InGaZnO$_{4}$ in a low-density amorphous state at 5.53 g/cm³, Zn atom (bonded to 4 O at 1.93 to 2.01 Å), quenched, defect-free, sample ID 4 / HSE06 on r²SCAN geometries (remark: such values missed their lab check; a learned potential made the glass) / quadrupole coupling C_Q of ⁶⁷Zn: -17.9 MHz